Computed values

YAl₃N₄ (space group Cm), Bi at the Y position, ordered alloy
functional: hybrid DFT (HSE06)
remark: spin-orbit coupling matters here, and is left out; a charge may not be stable; the host's gap may be too narrow
E(-/0) - E_VBM: 3.62 eV
E_CBM - E(-/0): 0.11 eV